DFT (LDA) predicts that Al2GaP2Sb in P3m1 (+3% [0001] uniaxial strain, lateral dimensions fixed) has an E_strain of 9.215 meV atom⁻¹ and an applied uniaxial stress (σ > 0 for tension) of 4.303 GPa.
DFT (r2SCAN) gives HgNa2O2 in I4/mmm ((001)-plane biaxial strain: -4.5%, cell clamped out of plane) an E_strain of 25.32 meV atom⁻¹ and an average in-plane stress (σ_xx + σ_yy)/2 (tensile > 0) of -6.434 GPa.
PET-MAD-S 1.6 (machine-learned potential) predicts that beta1-trinickel silicide (+0.8% [111] uniaxial strain) has an E_strain of 0.702 meV atom⁻¹ and an applied uniaxial stress (σ > 0 for tension) of 2.715 GPa.
DFT (r2SCAN) predicts that zinc-blende boron phosphide in F-43m ((001)-plane biaxial strain: +3%, cell clamped out of plane) has an E_strain of 26.59 meV atom⁻¹ and an average in-plane stress (σ_xx + σ_yy)/2 (tensile > 0) of 11.61 GPa.
DFT (PBEsol) predicts that Mo (molybdenum) (+3% [001]/[110] shear strain) (remark: doubtful) has an E_strain of 5.147 meV atom⁻¹.
WC gives LiBaF3 (lithium barium fluoride) in Pm-3m (+3% [001] uniaxial strain, lateral dimensions fixed) an E_strain of 4.024 meV atom⁻¹ and an applied uniaxial stress (σ > 0 for tension) of 3.829 GPa.
DFT (LDA) predicts that C (carbon) in R-3m (-2% isotropic strain within the (0001) plane) has an E_strain of 29.30 meV atom⁻¹ and an average in-plane stress (σ_xx + σ_yy)/2 (tensile > 0) of -27.87 GPa.
PET-OMat-S+D3(BJ) (machine-learned potential) gives brucite (MgH2O2) ((0001)-plane biaxial strain: +3%, cell clamped out of plane) an E_strain of 8.787 meV atom⁻¹ and an average in-plane stress (σ_xx + σ_yy)/2 (tensile > 0) of 5.589 GPa.
PET-MAD-S 1.6 (machine-learned potential) gives InP (indium phosphide) (-1.5% [111] uniaxial strain) an E_strain of 1.764 meV atom⁻¹ and an applied uniaxial stress (σ > 0 for tension) of -1.490 GPa.
DFT (LDA) gives SrHgO2 in R-3m (+1.5% biaxial strain in the (0001) plane, other dimensions held) an E_strain of 3.818 meV atom⁻¹ and an average in-plane stress (σ_xx + σ_yy)/2 (tensile > 0) of 2.096 GPa.
DFT (r2SCAN) predicts that alpha-GeTe in R3m (+3% biaxial strain in the (11-20) plane) has an E_strain of 9.689 meV atom⁻¹ and an average in-plane stress (σ_xx + σ_yy)/2 (tensile > 0) of 1.835 GPa.
PET-OMat-S (machine-learned potential) predicts that sphalerite (zinc sulfide) (-0.8% isotropic strain within the (001) plane) has an E_strain of 0.759 meV atom⁻¹ and an average in-plane stress (σ_xx + σ_yy)/2 (tensile > 0) of -0.747 GPa.